First-principles data

Task: estimate the MACE-MPA-0+D3(BJ) (machine-learned potential) result for Al₃AsP₂ (space group #156) ([0001] axis strained uniaxially by -3.6%).
Answer: energy relative to the unstrained structure 11.91 meV/atom and uniaxial stress σ (positive in tension) -4.946 GPa

Q: What does AM05 give for As₃In₄P (space group #215) (+2.25% uniaxial deformation along [001], cell otherwise fixed)?
A: The energy relative to the unstrained structure is 3.559 meV/atom and the uniaxial stress σ (positive in tension) is 1.783 GPa.

Task: estimate the GGA-PBEsol result for Cd₂SeTe (space group #31) ([001]–[100] shear strain: +4.5%).
Answer: energy relative to the unstrained structure 2.359 meV/atom and tangential stress 0.537 GPa

Q: What does GGA-PBEsol give for HfO₈Zr₃ (space group #25) ((010) plane strained biaxially by +1%)?
A: The energy relative to the unstrained structure is 2.287 meV/atom and the direction-averaged in-plane stress σ_ip (positive for tension) is 2.981 GPa.

Task: estimate the optB88-vdW result for lithium metatantalate (space group #63) ((100) plane strained biaxially by -3%).
Answer: energy relative to the unstrained structure 17.50 meV/atom and direction-averaged in-plane stress σ_ip (positive for tension) -7.038 GPa

Q: What does PET-OMat-S (machine-learned potential) give for CrInO₈V₂ (space group #12) ((001) plane strained biaxially by -2%)?
A: The energy relative to the unstrained structure is 5.984 meV/atom and the direction-averaged in-plane stress σ_ip (positive for tension) is -3.600 GPa.

Q: What does Stillinger-Weber (force field) give for Zn2SeS (space group P3m1) (+2% uniaxial strain along [11-20], other dimensions held)?
A: The energy relative to the unstrained structure is 3.212 meV/atom and the uniaxial stress σ (positive in tension) is 2.391 GPa.

Task: estimate the PET-MAD-S 1.6+D3(BJ) (machine-learned potential) result for Mo₂S₂SeTe (space group #156) ([112̄0] axis strained uniaxially by +2%).
Answer: energy relative to the unstrained structure 4.211 meV/atom and uniaxial stress σ (positive in tension) 3.333 GPa

Q: What does DFT-LDA give for wurtzite CdS (space group P63mc) (+1% biaxial strain in the (0001) plane)?
A: The energy relative to the unstrained structure is 1.554 meV/atom and the direction-averaged in-plane stress σ_ip (positive for tension) is 1.054 GPa.

Q: What does PET-OMat-S (machine-learned potential) give for As₃Nb₅P₃Ta (space group #8) ([010]–[001] shear strain: +2.4%)?
A: The energy relative to the unstrained structure is 4.997 meV/atom and the tangential stress is 3.943 GPa.

Q: What does PET-MAD-S 1.6 (machine-learned potential) give for GeSi5N8 (space group I-4) (-2% uniaxial strain along [110])?
A: The energy relative to the unstrained structure is 4.641 meV/atom and the uniaxial stress σ (positive in tension) is -7.588 GPa.

Q: What does r²SCAN give for anti-Ruddlesden-Popper Ba4Sb2O (space group I4/mmm) (-1.5% uniaxial strain along [110])?
A: The energy relative to the unstrained structure is 1.772 meV/atom and the uniaxial stress σ (positive in tension) is -0.976 GPa.

Q: What does revPBE give for A-type lanthanum(III) oxide ((0001) plane strained biaxially by +1.5%)?
A: The energy relative to the unstrained structure is 4.861 meV/atom and the direction-averaged in-plane stress σ_ip (positive for tension) is 2.978 GPa.

Task: estimate the r²SCAN result for Y3InC (space group Pm-3m) (-2.4% biaxial strain in the (110) plane).
Answer: energy relative to the unstrained structure 18.03 meV/atom and direction-averaged in-plane stress σ_ip (positive for tension) -5.184 GPa

Task: estimate the GFN1-xTB (tight binding) result for Bi₅SbSe₆ (space group #156) ([11̄00]–[0001] shear strain: +4.5%).
Answer: energy relative to the unstrained structure 4.279 meV/atom and tangential stress 1.325 GPa

Q: What does GGA-PBEsol give for WRe3B8 (space group Imm2) (+2.4% biaxial strain in the (001) plane, other dimensions held) (remark: doubtful)?
A: The energy relative to the unstrained structure is 28.52 meV/atom.

Task: estimate the MACE-MPA-0 (machine-learned potential) result for MgGeO3 (space group C2/m) (+1% biaxial strain in the (001) plane).
Answer: energy relative to the unstrained structure 1.767 meV/atom and direction-averaged in-plane stress σ_ip (positive for tension) 2.451 GPa

Q: What does GGA-PBE give for MoO₆W (space group #35) (+1.5% uniaxial deformation along [010], cell otherwise fixed)?
A: The energy relative to the unstrained structure is 1.682 meV/atom and the uniaxial stress σ (positive in tension) is 2.705 GPa.

Q: What does PBE+D3 give for wurtzite ZnS (space group P63mc) (-2.4% biaxial strain in the (0001) plane)?
A: The energy relative to the unstrained structure is 12.78 meV/atom and the direction-averaged in-plane stress σ_ip (positive for tension) is -4.095 GPa.

Q: What does MACE-MPA-0 (machine-learned potential) give for aluminium nitride ((0001) plane strained biaxially by -2%)?
A: The energy relative to the unstrained structure is 12.27 meV/atom and the direction-averaged in-plane stress σ_ip (positive for tension) is -9.571 GPa.

Task: estimate the GFN1-xTB (tight binding) result for famatinite AlAs₄Ga₃ ([100] axis strained uniaxially by +3%).
Answer: energy relative to the unstrained structure 3.602 meV/atom and uniaxial stress σ (positive in tension) 1.685 GPa

Task: estimate the PET-OMat-S (machine-learned potential) result for AlGaIn₂N₄ (space group #6) ([010] axis strained uniaxially by -1%).
Answer: energy relative to the unstrained structure 0.862 meV/atom and uniaxial stress σ (positive in tension) -2.063 GPa

Q: What does GGA-PBEsol give for LiHS (space group Pmc21) (-1% uniaxial strain along [010])?
A: The energy relative to the unstrained structure is 0.283 meV/atom and the uniaxial stress σ (positive in tension) is -0.449 GPa.

Q: What does PET-OMat-S (machine-learned potential) give for a two-dimensional crystal of AlGaIn₄Se₃Te₃ (ε_biax = -0.75% in plane)?
A: The energy relative to the unstrained structure is 0.850 meV/atom and the avg. in-plane σ_2D (tension > 0) is -0.492 N/m.